We ran HSE06 on In₂SbAs (No. 187) (under 2 GPa) and found that its density of states within about 0.4 eV of the Fermi level is 0.332 states/eV per atom.

We ran LDA on CaGaSn (No. 194) and found that its density of states within about 0.4 eV of the Fermi level is 0.186 states/eV per atom.